## NaCoO₂ (sodium cobalt oxide) in P6₃/mmc, temperature: 300
r2SCAN+U results
largest principal value of the r2SCAN+U BTE lattice thermal conductivity tensor at 300 K: 50.88 W/mK
smallest eigenvalue of the κ_lat tensor (r2SCAN+U, T = 300 K): 9.46 W/mK
κ_L,max/κ_L,min (r2SCAN+U, 300 K): 5.4
average lattice thermal conductivity of the isotopically pure crystal at 300 K (BTE, r2SCAN+U): 37.10 W/mK
mean relative phonon linewidth at 300 K (r2SCAN+U): 0.8 %
relative weight of four-phonon processes in the scattering of heat-conducting phonons at 300 K (r2SCAN+U Boltzmann transport): 7 %